DFT results

HfTi$_3$O$_8$ [P$\bar{4}$m2, #115], V$_{\mathrm{Hf}}^{0}$, 48 atoms/cell | RPBE | total spin magnetic moment of the cell 3.946 μB | maximum spin magnetic moment on a single atom 0.739 μB
HfZr$_3$O$_8$ [P$\bar{4}$m2, #115], Y$_{\mathrm{Zr}}$ (site 1 of 2), 8.33% Y doping | DFT (PBE) | total spin magnetic moment of the cell 0.953 μB | maximum spin magnetic moment on a single atom 0.044 μB
KBe$_2$BO$_3$F$_2$ [R32, #155], P$_{\mathrm{O}}$, 1 in every 12 substituted | DFT (PBE) | total spin magnetic moment of the cell 1 μB | maximum spin magnetic moment on a single atom 0.209 μB
Ta$_3$NbN$_4$O$_4$ [Cm, #8], C$_{\mathrm{N}}$ (next to 1 Nb and 1 Ta), 25% C doping | DFT (PBEsol) | total spin magnetic moment of the cell 1 μB | maximum spin magnetic moment on a single atom 0.322 μB
Sn$_3$S$_2$Se$_4$, Bi$_{\mathrm{Sn}}$ (next to 3 S and 3 Se) in a sheet, 1 in every 9 substituted | revTPSS (remark: doubtful) | total spin magnetic moment of the cell 0.500 μB | maximum spin magnetic moment on a single atom 0.044 μB
Li8SnO6 [R-3], Pb substituting for Li (3-fold site), 12.5% Pb | WC (remark: doubtful: the moment doesn't fit the electron count, so bands are partly filled on this k-mesh) | total spin magnetic moment of the cell 0.634 μB | maximum spin magnetic moment on a single atom 0.145 μB
HfGeO4 [I41/a], Nb substituting for Hf, 1 in 4 | DFT (PBE) | total spin magnetic moment of the cell 1 μB | maximum spin magnetic moment on a single atom 0.528 μB
α-quartz silicon(IV) oxide, Sb$_{\mathrm{Si}}$, 11.1% Sb doping | DFT (PBEsol) | total spin magnetic moment of the cell 1 μB | maximum spin magnetic moment on a single atom 0.216 μB
Ba$_2$TiSnO$_6$ [Fm$\bar{3}$m, #225], V$_{\mathrm{Ba}}^{0}$, 30 atoms/cell | DFT (PBE) (remark: doubtful: the moment doesn't fit the electron count, so bands are partly filled on this k-mesh) | total spin magnetic moment of the cell 1.603 μB | maximum spin magnetic moment on a single atom 0.106 μB
Li$_{16}$Nb$_2$N$_8$O [R$\bar{3}$, #148], N$_{\mathrm{i}}^{0}$, 27 atoms/cell | DFT (PBEsol) | total spin magnetic moment of the cell 1 μB | maximum spin magnetic moment on a single atom 0.385 μB
CuCrGe$_2$O$_6$ [R3, #146], Co$_{\mathrm{Cr}}$, 1 in every 4 substituted | DFT (PBE) | total spin magnetic moment of the cell 13 μB | maximum spin magnetic moment on a single atom 2.521 μB
InGaSSe, Mg$_{\mathrm{In}}$ in a sheet, 1 in every 9 substituted | DFT (PBE) (remark: doubtful) | total spin magnetic moment of the cell 1 μB
CdZnS$_2$ [P3m1, #156], As$_{\mathrm{S}}$ (site 1 of 6), 5.56% As doping | HSE06 hybrid DFT (remark: doubtful) | total spin magnetic moment of the cell 0.000 μB | maximum spin magnetic moment on a single atom 0.000 μB
beta-trisilicon tetranitride, C$_{\mathrm{N}}$ (site 1 of 2), 6.25% C doping | DFT (PBE) | total spin magnetic moment of the cell 1 μB | maximum spin magnetic moment on a single atom 0.545 μB
Mo4S7Se [P3m1], Sb substituting for Mo (site 3 of 4), 1 in 16 | r²SCAN+rVV10 (remark: doubtful: the moment doesn't fit the electron count, so bands are partly filled on this k-mesh) | total spin magnetic moment of the cell 1.104 μB | maximum spin magnetic moment on a single atom 0.146 μB
HgZn$_3$S$_2$Te$_2$ [P3m1, #156], Sb$_{\mathrm{Te}}$ (site 1 of 4), 1 in every 12 substituted | DFT (PBEsol) (remark: doubtful) | total spin magnetic moment of the cell 0.322 μB | maximum spin magnetic moment on a single atom 0.031 μB